Simulation summary

Compound	Method	Result
Ru5Si3(010)/Sr2TiO4(001)	r²SCAN+rVV10	smallest cross-interface atomic separation 1.71 Å; interfacial dipole 3.07 eV
HfSiS(001)/InGaSb2(100) [zincblende (110)]	r²SCAN+rVV10	smallest cross-interface atomic separation 3.41 Å; interfacial dipole 0.30 eV
LaZn(110)/HoAuSn(110)	r²SCAN+rVV10	smallest cross-interface atomic separation 2.60 Å; interfacial dipole -0.89 eV
YCo5(10-10)/Ag2BaGeS4(110)	r²SCAN+rVV10	smallest cross-interface atomic separation 2.23 Å; interfacial dipole -0.12 eV
Fm-3m Co2FeAl(100) on P42/nmc Zn3P2(001)	r²SCAN+rVV10	smallest cross-interface atomic separation 2.21 Å; interfacial dipole -0.07 eV
Zr(0001)/SrWO4(101)	r²SCAN+rVV10	smallest cross-interface atomic separation 2.05 Å; interfacial dipole 2.81 eV
Pm-3m HoRh(100) on Fd-3m C(100)	r²SCAN+rVV10	smallest cross-interface atomic separation 2.27 Å
TaMoN(001)/CuInTe2(001)	r²SCAN+rVV10	smallest cross-interface atomic separation 2.80 Å; interfacial dipole -2.83 eV